Computed values

When the (001) surface of Sr11P6O2 (C2) is calculated with r2SCAN, the surface energy γ is 0.60 J m-2. When the orthorhombic BeAl2SnN4 (110) surface (Pmn21, no. 31) is calculated with r2SCAN, the surface energy γ is 2.00 J m-2. When the tetragonal MgBe4Se5 (310) surface (I-4, no. 82) is calculated with r2SCAN+rVV10, the surface energy γ is 0.76 J m-2. When the rhombohedral La2Co5Ga2 (0001) surface (R-3m, no. 166) is calculated with r2SCAN, the surface energy γ is 1.01 J m-2.